Formula & Symmetry & System & Method & Remark & Result \\
\hline
Ta6C2N & P312 & (11-20) surface, 10.8 Å film & DFT-PBEsol & - & work function 3.73 eV \\
Ge2SiC (11-20) & P3m1 & film 3.5 angstroms in thickness & r2SCAN+rVV10 & - & calculated band gap 0.19 eV \\
Ta2NbCo8Al intermetallic & C2/m & - & MACE-MPA-0 (machine-learned potential) & - & shear modulus (Hill average) 85.69 GPa; Young's modulus (Hill average) 228.8 GPa; highest zone-centre vibration of the computed cell 408.3 cm⁻¹; energy of mixing from Ta3Co8Al and Nb3Co8Al in the C2/m structure -4.500 meV/atom; Poisson's ratio (Hill average) 0.335; longitudinal speed of sound in a polycrystal 5.699 km/s \\
Cu3TeS3Cl & R3m & - & r2SCAN0 & - & calculated band gap 2.61 eV \\
V2Cl (vanadium chloride) & C222 & (001) facet, film 23.0 angstroms in thickness & DFT-PBE & - & surface energy 3.84 J/m2 \\
TiSi2C3 & P63mc & N(C) defect (next to 4 Si), 5.56% N doping & DFT-HSE06 & doubtful & net spin moment of the cell 0.108 μB; largest spin moment on one atom 0.011 μB \\
cesium hexachlorostannate (111) & Fm-3m & film 5.8 angstroms in thickness & DFT (LDA) & - & ionization potential 6.97 eV \\
LiSi2N3 (110) & Cmc21 & film 9.2 angstroms in thickness & DFT-r2SCAN & - & mean distance to the nearest neighbour 1.736 Å; distance between the film's outermost nuclei 7.828 Å; shortest distance between two atoms 1.633 Å \\
KLiTe (potassium lithium telluride) & P4/nmm & Co(Li) defect, 25% Co-doped, under +1.5% (001) epitaxial strain & mBJ & - & net spin moment of the cell 2 μB; largest spin moment on one atom 1.932 μB \\
hexagonal yttrium oxide (0001) & P-3m1 & film 11.6 angstroms in thickness & DFT-PBEsol & - & ionization potential 6.39 eV \\
nickel monosilicide (100) & Pmmn & film 8.8 angstroms in thickness & DFT-r2SCAN & - & mean distance to the nearest neighbour 2.292 Å; distance between the film's outermost nuclei 7.334 Å; shortest distance between two atoms 2.244 Å \\
ordered CsIn0.5Al0.5Br2Cl & I4/mmm & - & DFT-PBEsol & - & formation energy -1.53 eV/atom \\
Fe3Ge2 (iron germanide) & P-6m2 & (11-20) facet, film 5.9 angstroms in thickness & DFT-PBEsol & - & surface energy 1.85 J/m2 \\
Ta2CS (11-20) & R-3m & film 4.9 angstroms in thickness & DFT-r2SCAN & - & surface energy 2.00 J/m2 \\
ThCu2Si2 (thorium copper silicide) & I4/mmm & - & PET-MAD-S 1.6 (machine-learned potential) & - & volume 16.4 Å³/atom \\
PtNiAl3 intermetallic & - & (11-20) thin film, around 8 Å in thickness & DFT-PBE & - & lattice constant a 5.087 Å; lattice constant b 7.182 Å; mean distance to the nearest neighbour 2.470 Å; height between the outermost atoms 6.295 Å \\